DFT results

Crystal  Symmetry  System  Theory  Remark  Result
TiTlBr₆  R3̄  lattice fixed to that of TiInBr₆  MVS  -  D(E) averaged from about 0.2 eV below to about 0.2 eV above E_F 0.353 states/eV per atom
SnTe₂  P3̄m1  -  GGA-PBEsol  -  D(E) averaged from about 0.2 eV below to about 0.2 eV above E_F 0.538 states/eV per atom; mean carrier speed at the Fermi energy 9.369 10⁵ m/s
TaPd₈  I4/mmm  -  LDA  -  D(E) averaged from about 0.2 eV below to about 0.2 eV above E_F 0.813 states/eV per atom
Hf₆NiBi₂  P6̄2m  -  TM  -  D(E) averaged from about 0.2 eV below to about 0.2 eV above E_F 0.601 states/eV per atom
rock-salt HgSe  Fm-3m  at 1.5 GPa  r²SCAN  -  D(E) averaged from about 0.2 eV below to about 0.2 eV above E_F 0.493 states/eV per atom; mean carrier speed at the Fermi energy 6.304 10⁵ m/s
TiFe₃Al₂  P4/mmm  -  GGA-PBEsol  -  D(E) averaged from about 0.2 eV below to about 0.2 eV above E_F 0.987 states/eV per atom; electron spin polarization in an energy window around E_F -52.57 %; Hill shear modulus 107.3 GPa; polycrystalline Young's modulus (Hill) 271.6 GPa; elastic stiffness coefficient c11 325.1 GPa; elastic stiffness coefficient c12 121.8 GPa
CrSn₂  P6₂22  +0.75% equibiaxial strain in (0001)  r²SCAN+SOC  -  D(E) averaged from about 0.2 eV below to about 0.2 eV above E_F 0.625 states/eV per atom; largest local magnetic moment (spin contribution) 3.465 Bohr magnetons; largest magnitude of the atomic orbital moment μ_L 0.018 Bohr magnetons
AuAg₄In  Cmmm  -  LDA (VWN)  -  D(E) averaged from about 0.2 eV below to about 0.2 eV above E_F 0.281 states/eV per atom
Fe₇Sn  I4/mmm  -  PBEsol+SOC  -  D(E) averaged from about 0.2 eV below to about 0.2 eV above E_F 0.779 states/eV per atom; largest local magnetic moment (spin contribution) 2.497 Bohr magnetons; largest magnitude of the atomic orbital moment μ_L 0.068 Bohr magnetons
VRe  Imma  -  BLYP  -  D(E) averaged from about 0.2 eV below to about 0.2 eV above E_F 0.573 states/eV per atom; mean carrier speed at the Fermi energy 5.748 10⁵ m/s
CrMg₆  Fm3̄m  -  revTPSS  not the ground state  D(E) averaged from about 0.2 eV below to about 0.2 eV above E_F 0.481 states/eV per atom; largest local magnetic moment (spin contribution) 3.647 Bohr magnetons
CaPdAgSn2  I-4m2  -  HSE  -  D(E) averaged from about 0.2 eV below to about 0.2 eV above E_F 0.375 states/eV per atom
MoFe₄Au  F4̄3m  -1% equibiaxial strain in (001)  r²SCAN  doubtful  D(E) averaged from about 0.2 eV below to about 0.2 eV above E_F 0.721 states/eV per atom; electron spin polarization in an energy window around E_F -21.33 %; largest local magnetic moment (spin contribution) 2.506 Bohr magnetons; strain energy 2.356 meV per atom; half-trace of the in-plane stress tensor (compression negative) -2.760 GPa
W3Nb3Pt2  Pmm2  -  TM  -  D(E) averaged from about 0.2 eV below to about 0.2 eV above E_F 1.199 states/eV per atom
BaGdS₂  R3̄m  -1.2% equibiaxial strain in (0001)  r²SCAN  -  D(E) averaged from about 0.2 eV below to about 0.2 eV above E_F 0.382 states/eV per atom; mean carrier speed at the Fermi energy 6.001 10⁵ m/s; electron spin polarization in an energy window around E_F -8.27 %; largest local magnetic moment (spin contribution) 6.801 Bohr magnetons
Y2Ga2Ge2N  I4/mmm  -  MS0  -  D(E) averaged from about 0.2 eV below to about 0.2 eV above E_F 0.351 states/eV per atom
PbSe  Amm2  on the lattice of PbS  r²SCAN-L  -  D(E) averaged from about 0.2 eV below to about 0.2 eV above E_F 0.027 states/eV per atom
La4Pb2O  I4/mmm  -3.6% uniaxial strain along [100]  GGA-PBEsol  -  D(E) averaged from about 0.2 eV below to about 0.2 eV above E_F 1.185 states/eV per atom; strain energy 10.62 meV per atom; uniaxial stress σ (positive in tension) -3.111 GPa
Ni₄Cu₅  I4/mmm  -  HSE  -  D(E) averaged from about 0.2 eV below to about 0.2 eV above E_F 0.317 states/eV per atom; electron spin polarization in an energy window around E_F -31.25 %; largest local magnetic moment (spin contribution) 0.851 Bohr magnetons
La3Rh2NiSn3  P-62m  -  LDA (VWN)  -  D(E) averaged from about 0.2 eV below to about 0.2 eV above E_F 0.604 states/eV per atom
CoGe2  C2/m  -  HSE03  -  D(E) averaged from about 0.2 eV below to about 0.2 eV above E_F 0.344 states/eV per atom
Sc₂OsNi  P4/mmm  -  r²SCAN  doubtful  D(E) averaged from about 0.2 eV below to about 0.2 eV above E_F 0.337 states/eV per atom
Ag₄Au₄Al  Cm  +2% equibiaxial strain in (001)  GGA-PBEsol  -  D(E) averaged from about 0.2 eV below to about 0.2 eV above E_F 0.297 states/eV per atom; strain energy 3.346 meV per atom; half-trace of the in-plane stress tensor (compression negative) 1.449 GPa
GaCu2Ag  P4/mmm  on the lattice of AuCu2Ag  r²SCAN  -  D(E) averaged from about 0.2 eV below to about 0.2 eV above E_F 0.290 states/eV per atom; mean carrier speed at the Fermi energy 10.96 10⁵ m/s; Hill shear modulus 24.43 GPa; polycrystalline Young's modulus (Hill) 67.66 GPa; elastic stiffness coefficient c11 135.0 GPa; elastic stiffness coefficient c12 63.00 GPa